Within PBEsol, Ge3Si7 (Imm2, #44) (+0.5% uniaxial strain along [010]) is found to have a strain energy of 0.241 meV atom⁻¹ and a uniaxial stress σ (positive in tension) of 0.742 GPa.
Within r2SCAN, GaPOS3 (P1) (-2.4% uniaxial strain along [001]) is found to have a strain energy of 1.224 meV atom⁻¹ and a uniaxial stress σ (positive in tension) of -0.757 GPa.
Within PET-OMat-S (machine-learned potential), LiScC (F-43m, #216) (-1% uniaxial strain along [111]) is found to have a strain energy of 0.494 meV atom⁻¹ and a uniaxial stress σ (positive in tension) of -1.203 GPa.
Within PET-OMAD-S (machine-learned potential), Zn2CdHgS3Se (Pm) (-2.4% biaxial strain in the (001) plane) is found to have a strain energy of 7.953 meV atom⁻¹ and a mean biaxial stress (tension positive) of -2.364 GPa.